a Ge dangling bond (backed by two Ge and one O) with P in place of the Ge near the interface of SiO2 on Ge(001), 0.6 Å into the Ge from interface 1 by HSE06 (remark: one site in one model) → total spin magnetization in charge state 0 0.00 μ_B, shortest interatomic distance from the P atom to a bonded neighbour, O, charge state 0 1.613 Å, q_IAO(P), charge state 0 0.48 e
amorphous Ga-Zn-O with Ga:Zn = 1:2, O atom (bonded to 3 Ga and 1 Zn; to 2 Ga and 2 Zn without the defect; 3.07 Å from the defect) at interstitial H (charge -1; as H on metal; nearest metals Zn at 1.6 Å, Zn at 1.6 Å, Zn at 2.6 Å, Zn at 2.8 Å and Zn at 3.5 Å) by LAK on r2SCAN geometries (remark: such values missed their lab check; a learned potential made the glass; usually not the lowest form at this charge; includes a lasting rearrangement of the glass; the sign means little, as η is near 1) → ¹⁷O quadrupolar coupling constant C_Q 2.03 MHz